DFT results

Task: estimate the PBEsol result for randomly distributed C interstitials in cubic AlRh (space group No. 221) (6.1 per 100 lattice sites) (remark: a cell changed shape, which a film might not allow).
Answer: density of states at the Fermi level 0.33 states/(eV atom)

Q: What does transition-state theory on rev-vdW-DF2//r²SCAN+rVV10 give for the reaction O-[C3H9Si]* + Ru(EtCp)2 → O-Ru(EtCp)* + [C3H9Si]EtCp (Ru(EtCp)2 = bis(ethylcyclopentadienyl)ruthenium) at a full inhibitor layer of (dimethylamino)trimethylsilane (bound by SiMe3(NMe2) + H* → SiC3H9* + C2H7N; 2.0 per nm²) on β-Si₃N₄(0001) with 6.0 OH/nm² and 6.0 NH/nm² (1.50 nm² cell, gas at 10 Pa) (remark: not checked against measurements; from a constrained structure, not a true saddle; the final products' energy is unknown; the slab has a lower form; with estimated vibrations)?
A: The log10 of the net rate per site in s⁻¹ at 150 °C, for this reaction in the absence of competing ones is -58.6, the log10 of the net rate per site in s⁻¹ at 250 °C, for this reaction in the absence of competing ones is -47.6 and the log10 of the net rate per site in s⁻¹ at 350 °C, for this reaction in the absence of competing ones is -40.2.

Task: estimate the r2SCAN result for Mg+Nb co-substituted rocksalt GaN (cation-site fractions: 8.33% Mg, 4.17% Nb) (stress-free, one quasi-random Ga42Mg4Nb2N48 cell) (remark: the same calculation in HSE06 missed its lab check).
Answer: theoretical bandgap energy (counting any defect levels) 1.66 eV

Q: What does PBEsol ΔSCF on HSE06 geometries give for a Hf atom (bonded to 6 O at 2.00 to 2.18 Å; 2.5 Å from the defect's centre; 1.6 Å into the monoclinic HfO2 from the interface) at an O vacancy (charge 0; 0.2 Å into the monoclinic HfO2 from the interface) in a stack of monoclinic HfO2(001) on amorphous SiO2 (remark: atoms' shifts narrowly missed their lab check; one small model of the interface; the frozen core made Hf's shifts 21% too large in test molecules)?
A: The ΔBE of Hf 4f (reference: mean line inside monoclinic HfO₂, defect absent) is -0.06 eV, the initial-state Hf 4f binding-energy shift with respect to the mean peak position inside the monoclinic HfO₂ without the defect is -0.18 eV and the total minus initial-state Hf 4f binding-energy shift, both referenced to the average inside monoclinic HfO₂ without the defect is 0.12 eV.

Task: estimate the RPBE ΔSCF on r²SCAN+rVV10 geometries result for a C atom (in C7H9; bonded to H and 2 C, and to Ru of the surface; C-C 1.43 to 1.45 Å, C-surface Ru 2.23 Å; one of 3 alike) of the adsorbed product of the step Ru(EtCp)2 → Ru(EtCp)* + EtCp* on Ru(0001) slab with an ordered (2×2) overlayer of O adatoms in threefold hcp positions (¼ monolayer) (coverage 0.99 per nm²) (remark: its lab check passed, but had no case like this; the product may have lower forms).
Answer: binding energy E_b of the carbon 1s level with respect to the Fermi energy after calibration to one experimental line 284.11 eV

Q: What does r2SCAN give for orthorhombic Si₂Ti (space group No. 70) (C54 structure, axes b < a < c, in biaxial tension in (100), equal strains in the plane, free along its normal)?
A: The strain energy E_s at biaxial strain ε = 0.8% is 2.6 meV per atom, the strain energy E_s at biaxial strain ε = 2% is 15.4 meV per atom, the strain energy E_s at biaxial strain ε = 4% is 57.7 meV per atom, the strain energy E_s at biaxial strain ε = 6% is 121.6 meV per atom and the strain energy E_s at biaxial strain ε = 8% is 202.3 meV per atom.

Q: What does rev-vdW-DF2 give for breakdown of CCHCHCHC already adsorbed on Al/Sc-terminated Al₃Sc(111) into CHCHCHC* and adsorbed C (remark: not checked against measurements; an adsorbed atom has sunk below the surface)?
A: The reaction energy with each species adsorbed separately is -0.42 eV.

Task: estimate the RPBE at r²SCAN's lattice result for N at an interstitial site in monoclinic HfO₂ (charge +2, C1 symmetry, local vibrational mode: the highest of 2) (remark: its lab check passed, but had no case like this).
Answer: harmonic vibrational frequency 1058 cm⁻¹

Q: What does CCSD(T)//ωB97X-D3(BJ) give for electron-impact cracking of CH₂I gas to CHI⁺ + H + 2e⁻ (remark: not checked against measurements)?
A: The thermodynamic threshold energy at 0 K is 12.91 eV.

Q: What does r²SCAN on r²SCAN+rVV10 geometries give for the reaction Si-N + NH3 → Si-NH2 + H-N of one molecule with one Si-N bond in H-containing amorphous SiBCN (8 at.% H, simulated as Si₂₈B₂₄N₅₄C₈H₁₀) (at one 1.67 Å bond picked as typical, with the attacked Si bonded to 3 N and 1 C, and the leaving N to 3 Si at angles of 124° and 140° to the bond) (remark: barely checked against measurements; the glass is a bond-switching model; other bonds change too; this glass's gap and easiest reactions may be those of defects; probably about 0.2 eV too low, to judge by coupled cluster on molecules; the attacked bond doesn't fully break)?
A: The energy of the activated complex relative to the free gas and the bare glass is 4.46 eV and the activation energy relative to the molecule's lowest-energy state next to the bond is 1.46 eV.

Q: What does r²SCAN+rVV10 give for the reaction Si-CH3 + HCl → Si-Cl + CH4 of one molecule with one Si-CH3 bond in low-k organosilicate glass (SiCOH) with a 1:3 CH3:Si ratio (Si₃₀C₁₀O₅₅H₃₀ supercell) (at one 1.83 Å bond picked as typical, with the attacked Si bonded to 3 O and 1 C, and the leaving C to 3 H and 1 Si at angles of 109°, 111° and 112° to the bond) (remark: the glass is a bond-switching model)?
A: The ZPE correction to the energy of the unreacted molecule next to the bond (relative to the free gas and bare glass) is 0.06 eV, the change in zero-point energy from the isolated gas molecule and empty glass to the transition state is 0.06 eV and the change in zero-point energy on reaction, from the free gas and the empty glass to the reacted glass and the free by-product is 0.07 eV.

Q: What does ωB97X-D3(BJ) give for gaseous TeOF3⁻ (singlet, anion of: trifluorooxotellurium)?
A: The maximum F-Te-O angle is 103 degrees.

Task: estimate the r²SCAN+rVV10 result for an inhibitor layer of 2,2,6,6-tetramethyl-3,5-heptanedione (enol) (bound by Hthd + OH* → C11H19O2* + H2O) on amorphous SiO2 with 4.1 OH per nm² (1.45 nm² cell, 0.7 molecules per nm²) (remark: one patch of a glass that a learned potential made; the slab has a lower form).
Answer: mean d_O-Si at the adsorbate-surface interface 1.83 angstrom, average Bader charge on each molecule's largest adsorbed fragment -0.80 e and Δμ_z of the cell relative to the uninhibited surface, with z along the outward normal and positive meaning positive end outward 0.90 e Å

Q: What does r²SCAN+rVV10 on rescaled r²SCAN geometries give for H trapped at a vacancy in Hf (space group P63/mmc) (H next to 3 Hf)?
A: The binding energy of interstitial hydrogen to the vacancy excluding ZPE (positive for attraction) is 0.47 eV and the trapping energy of interstitial hydrogen at the vacancy (positive if trapping is favourable, including r2SCAN zero-point energy) is 0.50 eV.

Q: What does ωB97M-V//ωB97X-D3(BJ) give for gaseous HfCl2(NMe2)⁻ (anion of: dichloro(dimethylamido)hafnium)?
A: The GS spin multiplicity is 1.

Q: What does scalar-relativistic r²SCAN give for a two-atom system of uncharged Te and Hg in free space (lowest electronic state found, the interaction energy over the bare nuclei's repulsion) (remark: not checked against measurements)?
A: The interatomic screening function at 0.9 Å separation is 0.00837, the interatomic screening function at 1 Å separation is 0.00591, the interatomic screening function at 1.1 Å separation is 0.00415, the interatomic screening function at 1.2 Å separation is 0.00290, the interatomic screening function at 1.3 Å separation is 0.00202 and the interatomic screening function at 1.4 Å separation is 0.00141.

Task: estimate the RPBE//rev-vdW-DF2 result for Co(cyclo[CCHCHCHCH]) adsorbed on Si-terminated CoSi2(111) precovered with 2.0 Co(Cp) per nm² (1.49 nm² cell) (remark: the same calculation in rev-vdW-DF2 missed its lab check on clean surfaces).
Answer: E_f [reference phases: Co(s), CH₄(g), H₂(g)] 6.76 eV

Task: estimate the r²SCAN+rVV10//rev-vdW-DF2 result for the surface reaction H₂O_ads + Br_ads → HBr_ads + OH_ads on Si-terminated tetragonal MoSi₂(112) (remark: not checked against measurements).
Answer: reaction energy with each species adsorbed separately 0.44 eV

Q: What does r2SCAN give for an O atom (bonded to 2 In, 1 Ga and 1 Zn; 2.87 Å from the defect) at interstitial H (charge -1; as a hydroxyl; nearest metals Ga at 2.3 Å, Zn at 2.4 Å, Zn at 2.5 Å, Zn at 2.5 Å and In at 3.1 Å) in non-crystalline In–Ga–Zn oxide with [In]:[Ga]:[Zn] = 1:1:2 (remark: not checked against measurements; a learned potential made the glass; it may ionize in a larger cell; metals trap two of the electrons, and in HSE06 such forms are almost never as stable as charge +1; without the cell's charged background, about 0.2 eV higher per unit of positive charge; with the core hole its sign may differ)?
A: The O 1s binding energy shift without final-state effects, relative to the O average in the defect-free film is 0.02 eV and the initial-state ΔBE(O 1s) vs. the same atom without the defect is -0.06 eV.

Q: What does a collision-limit estimate on ωB97M-V//PBE0-D3(BJ) give for the gas-phase reaction SiEt(NMe2)3 → SiEt(NMe2)2 + NMe2 (remark: not checked against measurements)?
A: The upper-bound log10 k(p→∞) at 200 °C, with k in s⁻¹ is -25.2, the upper-bound log10 k(p→∞) at 300 °C, with k in s⁻¹ is -17.2 and the upper-bound log10 k(p→∞) at 400 °C, with k in s⁻¹ is -11.7.

Q: What does rev-vdW-DF2 give for a single Sn adatom on clean Si(100)-p(2×2) with buckled dimers (unreacted with the surface) (remark: the same calculation in r2SCAN+rVV10 missed its lab check; may include a change of the surface itself; the program warned about an electronic state)?
A: The energy gain on adsorption of an isolated atom, E(slab) + E(free atom) − E(adatom/slab) is 3.18 eV.

Q: What does r²SCAN+rVV10 give for monoclinic P21/c HfO₂ with 3.12% cation-site Co doping and 1.56% of O sites vacant for charge compensation (stress-free, one quasi-random Hf31CoO63 cell)?
A: The monoclinic angle β is 99.4 degrees, the volume per cation is 34.21 Å³ and the total magnetic moment of the cell (spin only, ferromagnetic initialization) is 3 μB.

Task: estimate the PBEsol result for wurtzite AlN with In on 4.17% of the cation sites (stress-free, one quasi-random Al46In2N48 cell, uniform polarization reversal through the layered hexagonal structure) (remark: not checked against measurements).
Answer: energy barrier for polarization reversal 217.0 meV per formula unit, total energy change on polarization reversal with the dopant configuration frozen 0.0 meV per formula unit and spontaneous polarization P_s (half the switched charge along c) 132.9 μC cm⁻²

Task: estimate the CCSD(T)//ωB97X-D3(BJ) result for the gas-phase electron-impact dissociative ionization CHFClI + e⁻ → Cl⁺ + CHFI + 2e⁻.
Answer: thermodynamic threshold energy at 0 K 16.29 eV

Task: estimate the HSE06 result for H_i near the interfaces of HfO₂ with a SiO₂ interlayer on Si(110) (2.3 Å into the amorphous HfO2 from interface 3, the second interface of SiO2 with HfO2, bonded to 1 O at charge +1, bonded to 3 Hf at charge -1, Fermi level at the VBM of Si, against H2 molecules) (remark: one site in one model; not checked against measurements).
Answer: E_form(q = 0) 2.38 eV and E_form(q = -1) 1.87 eV

Q: What does harmonic transition-state theory on RPBE//rev-vdW-DF2 give for Ta(CH₃)₂_ads → Ta(CH₂)(CH₃)_ads + H_ads on aluminum-terminated Al₃Ta(110) (remark: the barrier may be too low, as DFT didn't follow the whole path)?
A: The log10 k_f(200 °C) in s⁻¹ is 5.7, the log10 k_f(300 °C) in s⁻¹ is 6.9, the log10 k_f(400 °C) in s⁻¹ is 7.7 and the log10 of the reverse rate constant in s⁻¹ at 300 °C, per site at unit coverages is 10.8.

Task: estimate the HSE06 result for the polar Pca2₁ phase of HfO₂ with 3.12 cat.% Lu and 3.12 cat.% Ta (stress-free, one quasi-random Hf30LuTaO64 cell, single domain, axis 1 the long one and 3 along the polarization as counted from fluorite) (remark: not checked against measurements).
Answer: elastic stiffness constant C11 372 GPa, elastic stiffness constant C22 419 GPa, elastic stiffness constant C33 410 GPa, elastic stiffness constant C23 132 GPa, elastic stiffness constant C13 104 GPa and elastic stiffness constant C12 141 GPa

Task: estimate the optB88-vdW//rev-vdW-DF2 result for the reaction Ru(acac)3* → Ru(acac)2* + acac* on Al-terminated RuAl(100) (acac: acetylacetonate) (remark: the same calculation in rev-vdW-DF2 missed its lab check; the path may rise further; only an estimate, as no saddle converged).
Answer: barrier height from the adsorbed reactant to the transition state 0.52 eV and apparent activation barrier, referenced to the gas-phase reactant -3.33 eV

Task: estimate the r2SCAN result for N-doped amorphous In-Ga-O (one N_O, In:Ga = 1:1) (at an O site originally bonded to Ga at 2.02 Å, In at 2.09 Å, In at 2.17 Å, In at 2.33 Å, Fermi level at the conduction band minimum, against ½N2 and ½O2) (remark: a learned potential made the glass; not checked against measurements, and a related check on crystals missed; one site in one model).
Answer: E_form, charge state +1 5.95 eV and E_form, charge state -1 3.35 eV

Task: estimate the r²SCAN+rVV10 result for the band of the Si-H stretch of SiH3 bonded to Si (3 modes per cell) at the reacting site after the step SiH2(g) + H* → SiH3* (at a surface Si atom at a step's edge; with very narrow terraces) on H-covered 4H-SiC(000-1) with bilayer steps (2.6 nm² cell) (remark: the product may have lower forms).
Answer: intensity-weighted mean harmonic frequency 2189 cm⁻¹, anharmonic frequency (Morse estimate) 2112 cm⁻¹ and harmonic wavenumber ν̃ of the deuterated analogue (D instead of H) 1575 cm⁻¹

Q: What does ωB97X-D3(BJ) give for the gas-phase silylation Rh(CH2CHCH2)3 + SiH4 → Rh(CH2CHCH2)2(SiH3) + CH3CHCH2?
A: The distance between the Rh and C atoms of the reacting bond in the first reactant is 2.13 angstrom, the Mayer bond index for the Rh-C bond that reacts in the first reactant is 1.77, the Rh Hirshfeld charge (first reactant) is 0.39 e, the d(H–Si) of the reacting bond in the second reactant is 1.48 angstrom and the H-Si Mayer BO (reacting bond, reactant 2) is 0.96.

Q: What does transition-state theory on rev-vdW-DF2//r²SCAN+rVV10 give for the reaction N-H* + PCl3 → N-PCl2* + HCl on amorphous Si2N2O with 1.7 NH2, 3.4 OH and 3.4 NH per nm² (1.18 nm² cell, gas at 10 Pa) (remark: this method missed its lab check on sticking probabilities; its edge-sharing tetrahedra may be unusually reactive; one patch of a glass that a learned potential made; the adsorbed by-product has given its proton to another atom; the saddle covers only part of the step; the slab has a lower form)?
A: The log10 k_r (reverse reaction, k_r in s⁻¹) at 250 °C is 0.4.